Calculated properties

A neutral Ag monovacancy (15-fold site) in Ag₄Zn₃ intermetallic (#65) (Zn-rich environment, 28 atoms per supercell) was studied in PET-MAD-S 1.6 (machine-learned potential), where its formation energy E_f equals 0.88 eV. Within DFT-HSE06, a neutral H interstitial in MgCd₂SeTe₂ (#156) (36-atom supercell) (remark: doubtful) is found to have a total spin magnetic moment of the cell of 0.500 μ_B and a largest on-site spin moment of 0.118 μ_B. tin cadmium selenide (SnCdSe₂) (#160) was studied in DFT (LDA), where its theoretical band gap Eg equals 0.66 eV. Within GFN1-xTB (tight binding), In₃Al₃NP₅ (#156) is found to have a bulk modulus K of 70 GPa. P substituting for Bi in LaGaSbBi (P21) (1 in 8) was studied in DFT-r2SCAN, where its substitution energy equals 0.04 eV. Within HSEsol+SOC, Hf₂CoSn intermetallic (#11) is found to have an electronic density of states near the Fermi level (within about 0.2 eV) of 0.525 states/eV per atom. Within r2SCAN+SOC, a neutral Ti antisite on the In site in Ti₂WIn intermetallic (#123) (32-atom supercell) is found to have an electronic density of states near the Fermi level (within about 0.4 eV) of 0.757 states/eV per atom. Within DFT (LDA), AgGaP₂S₆ (#5) is found to have a directional harmonic mean hole mass ⟨1/mh*⟩⁻¹ of 0.830 m0 and a median ħω of optical transitions of 5.069 eV. Within DFT-PBEsol, Ti₅MnIr₆ intermetallic (#10) (remark: not the ground state) is found to have an a of 4.494 Å, a b-axis lattice constant of 5.805 Å, a lattice parameter c of 6.708 Å, a density of 13.94 g/cm^3, an average nearest-neighbor distance ⟨dNN⟩ of 2.628 Å and an interaxial angle β in the conventional cell of 99.77 °. The (112̄0) facet of magnesium mercury zinc selenide (Mg₂HgZn₂Se₅) (#160) (film 6.2 angstroms in thickness) was studied in DFT-HSE06, where its theoretical lowest direct bandgap equals 2.614 eV. a (010)-oriented Ti₃Ir₂CuGaAl₂ surface (#38) (film 12.4 angstroms in thickness) was studied in DFT-PBEsol, where its surface energy equals 2.61 J/m². The (100) facet of LiBaBi intermetallic (#129) (film 14.9 angstroms in thickness) was studied in DFT-r2SCAN (remark: doubtful: it includes the strain energy of another functional's geometry), where its surface energy equals 0.57 J/m².